First-principles data

[r²SCANh] NaCa5Cu6P5Te (Cm, No. 8): V/N = 19.2 Å^3/atom
[DFT (r2SCAN)] Ni6PtSn (Fm-3m): largest local moment = 0.62 μ_B, volume magnetization μ0M = 0.43 T, absolute spin polarisation at the Fermi level = 40 %, lowest energy among non-FM spin configurations, referenced to FM = 33 meV per magnetic atom